Ag6AuBi (space group P4/mmm) by r2SCAN → electrons per atom (filled shells, Bi 6p) 3.8, band centre from the Fermi level (filled shells, Bi 6p) -3.36 eV
C24H20BRb (space group I-42m) by r²SCAN+rVV10 → electrons per atom (filled shells, H 1s) 0.7, band centre from the valence band top (filled shells, H 1s) -5.31 eV
MgPd4PtAs (space group P4/mmm) by r2SCAN → electrons per atom (filled shells, Pd 4d) 9.3, band centre from the Fermi level (filled shells, Pd 4d) -2.77 eV, electrons per atom (filled shells, Pt 5d) 9.3, band centre from the Fermi level (filled shells, Pt 5d) -2.45 eV, electrons per atom (filled shells, As 4s) 1.6, band centre from the Fermi level (filled shells, As 4s) -12.07 eV
Ga6Al7 (space group C2/m) by r2SCAN → electrons per atom (filled shells, Ga 4s) 1.2, band centre from the Fermi level (filled shells, Ga 4s) -5.21 eV, electrons per atom (filled shells, Ga 4p) 1.9, band centre from the Fermi level (filled shells, Ga 4p) -3.89 eV, electrons per atom (filled shells, Al 3p) 2.0, band centre from the Fermi level (filled shells, Al 3p) -4.70 eV
n = 2 Ruddlesden–Popper Sr3Ti2O7 by r2SCAN → electrons per atom (filled shells, Ti 3d) 2.0, band centre from the valence band top (filled shells, Ti 3d) -3.18 eV, electrons per atom (filled shells, O 2p) 5.1, band centre from the valence band top (filled shells, O 2p) -2.02 eV
Ba2AcNpS6 (space group P21/c) by r²SCAN+rVV10 → electrons per atom (filled shells, Ba 5p) 6.0, band centre from the valence band top (filled shells, Ba 5p) -12.25 eV, electrons per atom (filled shells, Ac 6d) 1.9, electrons per atom (filled shells, Ac 5f) 0.5, band centre from the valence band top (filled shells, Ac 5f) -2.26 eV, electrons per atom (filled shells, Np 6d) 2.6
ThNp2F11 (space group Ibam) by r²SCAN+U → electrons per atom (filled shells, Np 5f) 3.8, band centre from the Fermi level (filled shells, Np 5f) -1.51 eV, electrons per atom (filled shells, F 2p) 5.5, band centre from the Fermi level (filled shells, F 2p) -5.61 eV
Sr2Pd2Sb3 (space group Cmcm) by r²SCAN+rVV10 → electrons per atom (filled shells, Pd 4d) 9.4, band centre from the Fermi level (filled shells, Pd 4d) -2.98 eV, electrons per atom (filled shells, Sb 5s) 1.7, band centre from the Fermi level (filled shells, Sb 5s) -9.55 eV, electrons per atom (filled shells, Sb 5p) 3.9, band centre from the Fermi level (filled shells, Sb 5p) -2.89 eV